First-principles data

PBE run on InSiTe3 in R-3 finished: magnetization M = 0.0 μB/atom
HSEsol run on CdGeN2 in R-3m finished: magnetization M = 0.0 μB/atom
r²SCAN run on OsBeSi in Pnma finished: magnetization M = 0.0 μB/atom
r2SCAN+D4 run on SbCCl9 in R3 finished: magnetization M = 0.0 μB/atom